Within BLYP, MgCd4ZnSeS5 (#6) (remark: doubtful: it includes the strain energy of another functional's geometry) is found to have an excess enthalpy over a mechanical mixture of Pm MgCd4ZnSe6 and Pm MgCd4ZnS6 of 6.683 meV per atom.

Within revTPSS, MgCd4ZnSe3S3 (#6) (remark: doubtful: it includes the strain energy of another functional's geometry) is found to have an excess enthalpy over a mechanical mixture of Pm MgCd4ZnSe6 and Pm MgCd4ZnS6 of 6.451 meV per atom.